antifluorite potassium sulfide, (111) face, 12.7 Å thick film; PBE; ionization energy 3.07 eV
B2 rubidium bromide, (110) face, 8.6 Å thick film; PBE+D4; ionization energy 5.10 eV